Simulation summary

Zr<sub>2</sub>HfSTe<sub>5</sub> (space group Cm, monoclinic), +0.5% biaxial strain in the (001) plane
functional: r²SCAN+D3(BJ)
volume: 29.9 Å³ per atom